compound, space group, system, theory, result
WMoO6, -, "2D form, +1% uniaxial strain along a shortest lattice vector", DFT (PBE), unit cell dimension a 3.752 Å; b 3.839 Å; avg. NN distance rNN 1.788 Å; distance between the outermost atomic planes 6.414 Å; d_min(O–first shell) 1.678 Å; first-shell O bond distance (max.) 2.027 Å
Al4TeSe2S, P3m1, +0.75% biaxial strain in the (0001) plane, PBE+D3(BJ), unit cell dimension a 3.799 Å; unit-cell edge length c 16.23 Å; density ρ 3.482 g/cm³; avg. NN distance rNN 2.479 Å; d_min(Te–first shell) 2.610 Å; first-shell Te bond distance (max.) 2.610 Å